antifluorite rubidium monoxide, neutral H interstitial (H_i), supercell of 24 atoms; r2SCAN+D3(BJ)-ATM (remark: doubtful); total spin moment ms of the cell 0.111 Bohr magnetons; largest atomic spin magnetic moment 0.004 Bohr magnetons
scandium monotelluride (P63/mmc), (11-20) surface, 8.1 Å slab; HISS; electronic density of states near the Fermi level (within about 0.4 eV) 0.638 states/eV per atom
HfAu2In (Fm-3m), Cd substituting for In, 1 in 8; optB88-vdW (remark: doubtful: it includes the strain energy of another functional's geometry); substitutional energy -0.34 eV
Au3Ag (I4/mmm), (100) surface, 8.1 Å slab; HISS (remark: doubtful); electronic density of states near the Fermi level (within about 0.2 eV) 0.265 states/eV per atom
Ti2Rh9Cu (P4/mmm), neutral Rh vacancy (site 4 of 4), 48-atom cell, from the pure elements; r2SCAN+SOC (remark: doubtful: it includes the strain energy of another functional's geometry); formation energy 1.98 eV
NbAu2Ag (Cm), neutral Nb vacancy defect (VNb), 36-atom simulation cell, with respect to the elemental phases; PET-MAD-S 1.6 (machine-learned potential); formation energy 1.34 eV
Cs3Bi2Cl9 (P321); LDA (remark: doubtful: it includes the strain energy of another functional's geometry); E_form -1.64 eV per atom
Nb2WMo, (110) film, about 9 Å thick, with Ta for the outermost Mo; WC; electronic density of states near the Fermi level (within about 0.2 eV) 0.883 states/eV per atom
ScSbSeTe2 (C2/m), neutral Te vacancy defect (VTe) (next to 3 Sb), 30-atom simulation cell, with respect to the elemental phases; SevenNet-l3i5 (machine-learned potential) (remark: doubtful: it includes the strain energy of another functional's geometry); formation energy 0.90 eV
rhombohedral vanadium(III) oxide; LDA; electronic density of states near the Fermi level (within about 0.4 eV) 0.863 states/eV per atom; near-EF spin polarization 42.06 %; largest atomic spin magnetic moment 1.046 Bohr magnetons; vs lab value: ordered moment 1.2 μB (for V)
ordered Mg0.25Zn0.75Pt (I4/mmm), Cd at the Zn position (CdZn) (next to 4 Mg and 8 Pt), 1 of 15 replaced; MACE-MPA-0 (machine-learned potential); substitutional energy 0.62 eV
Mg15Si (P-6m2), neutral Mg vacancy defect (VMg) (site 3 of 5), Si-rich case, periodic cell with 48 atoms; HSE06 (remark: doubtful: it includes the strain energy of another functional's geometry); formation energy 0.75 eV
TaFeGe (P-62m); PBEsol; lowest optical-branch frequency at the BZ center (negative for an imaginary mode) -71.04 cm^-1
La2PtAl6Si4 (R-3m), Sn at the Si position (SnSi) (site 1 of 2), 1 of 16 replaced; MS-B86bl; electronic density of states near the Fermi level (within about 0.4 eV) 0.276 states/eV per atom
Ti2TaMoSi4 (Pmm2); WC; electronic density of states near the Fermi level (within about 0.4 eV) 0.542 states/eV per atom
RbMnCl2Br (I4/mcm), neutral Rb vacancy defect (VRb), 40-atom simulation cell, with respect to the elemental phases; r2SCAN; formation energy 5.07 eV